Computed values

With GGA-PBE, we obtain for Cs<sub>2</sub>CuF<sub>5</sub> [I4/mmm, #139] a density of 3.91 g/cm3, a decomposition energy ΔE<sub>d</sub> (compound minus competing phases) of -18 meV per atom and a cohesive energy of the solid of 3.51 eV per atom. Calculations on Li<sub>5</sub>Mn<sub>3</sub>Sb<sub>4</sub> [I-42m, #121] with r2SCAN meta-GGA yield a density of 4.19 g/cm3, a decomposition energy ΔE<sub>d</sub> (compound minus competing phases) of 43 meV per atom, a cohesive energy of the solid of 2.81 eV per atom and a total density of states (TDOS) at E<sub>F</sub> of 0.20 per eV per atom. Calculations on Co2MnFe2HfO8 [C2/m] with r2SCAN+U yield a maximum magnetic moment on an individual atom of 4.20 μ_B, a μ_0M_s of 0.65 T and an energy of the lowest non-ferromagnetic order relative to the ferromagnetic state of -74.8 meV per magnetic atom. With r2SCAN+U, we obtain for MnOF<sub>2</sub> [Cc, #9] a formation energy from the elements of -2.2 eV per atom. Calculations on CsAu2F7 [Ccce] with r2SCAN meta-GGA yield a density of 6.17 g/cm3 and a cohesive energy of the solid of 2.93 eV per atom. Calculations on Co<sub>3</sub>CuN [Pm-3m, #221] with r2SCAN meta-GGA yield a computed band-gap energy of 0.0 eV. With GGA-PBE, we obtain for yttrium monotelluride [P6<sub>3</sub>/mmc, #194] a formation energy from the elements of -1.3 eV per atom. Calculations on Ba<sub>2</sub>MgF<sub>6</sub> [I4/mmm, #139] with r2SCAN meta-GGA yield a density of 5.14 g/cm3, a decomposition energy ΔE<sub>d</sub> (compound minus competing phases) of 6 meV per atom and a cohesive energy of the solid of 5.30 eV per atom. Calculations on BaSiO3 [Pnma] with r2SCAN meta-GGA yield a density of 4.41 g/cm3 and a cohesive energy of the solid of 6.27 eV per atom. Experimentally, BaSiO3 (P212121) has a density of 4.4 g/cm³. With r2SCAN meta-GGA, we obtain for Li<sub>3</sub>NiGa<sub>2</sub> [P3m1, #156] a formation energy from the elements of -0.3 eV per atom. With HSE06+D3, we obtain for SrMgZnBi<sub>2</sub> [P3m1, #156] a computed band-gap energy of 0.2 eV. With r2SCAN meta-GGA, we obtain for NaBiO<sub>2</sub> [C2/c, #15] a formation energy from the elements of -1.5 eV per atom. Calculations on CaCrSiO5 [C2/c] with r2SCAN+U yield a formation energy from the elements of -2.9 eV per atom. Calculations on Lu<sub>2</sub>CuBeO<sub>5</sub> [P4/nmm, #129] with GGA-PBE yield a formation energy from the elements of -2.5 eV per atom. Calculations on TlFe3O6 [P312] (element: Fe) with PBEsol+U+V (U and V by linear response) yield a highest PBEsol+U+V on-site magnetic moment of 3.89 μ_B. With the learned potential PET-MAD, at its own relaxed structure and not DFT's, we obtain for Bi<sub>2</sub>AlTe<sub>2</sub>Br<sub>5</sub> [P-1, #2] a volume V after geometry optimisation with a machine-learned force field of 34.38 Å³/atom, a MLIP formation energy (MLIP-relaxed structures) of -0.835 eV per atom and an energy relative to competing phases from a machine-learning potential at its own optimized geometries of 11 meV per atom.